Calculated properties

1. amorphous 3:1:1 indium-gallium-zinc oxide, O atom (bonded to 3 In at 2.07 to 2.15 Å), quenched sample no. 6, free of defects: HSE06 on r2SCAN geometries (remark: such values missed their lab check; a learned potential made the glass) ¹⁷O QCC (C_Q) 5.75 MHz
2. TiN(111), with a full layer of NH in the places of the next N, Hf atom (bonded to 4 Cl, and to 2 N of the surface) of intact adsorbed HfCl4, coverage 1.08 per nm²: r2SCAN ΔSCF on r2SCAN+rVV10 geometries (remark: its lab check passed, but had no case like this; an idealized termination; its calibration, in a metal, may not carry over; less sure for a transition metal in a compound) Hf 4f7/2 binding energy (referenced to the Fermi level, calibrated to one measured line) 16.65 eV
3. Ce-doped antipolar orthorhombic Pbca HfO2 with 12.5% of the cation sites occupied by Ce, film constrained in plane to the (001) net of the polar phase, biaxially strained by +2%, own lowest-energy orientation, alloy modeled by one Hf28Ce4O64 SQS: DFT-r2SCAN (remark: not checked against measurements) theoretical VBM–CBM gap (counting any defect levels) 2.26 eV
4. monoclinic hafnium(IV) oxide (space group P21/c), Zr_Hf–Al_Hf complex, q = -1: DFT-r2SCAN q_Bader(O) for one atom 3.0 Å from the defect center (higher of 2 distinct values at this distance) -1.30 e, net Bader charge of one hafnium atom located 3.0 Å from the centre of the defect 2.64 e, net Bader charge of one oxygen atom located 3.1 Å from the centre of the defect -1.43 e, net Bader charge of one oxygen atom located 3.2 Å from the centre of the defect -1.30 e, net Bader charge of one oxygen atom located 3.5 Å from the centre of the defect -1.42 e, net Bader charge of one oxygen atom located 3.8 Å from the centre of the defect -1.35 e